How well do first-principles methods describe TeO2 (Pbca)?

Density. In the lab it is 5.9 g/cm³ (tellurite, specific gravity of mineral), 5.7514 g/cm³ (tellurite, 298 K, X-ray diffraction), 5.91 g/cm³ (tellurite) and 5.83 g/cm³ (tellurite, calculated from unit cell, X-ray). Calculations give 6.17 g/cm³ with HSE06+D3.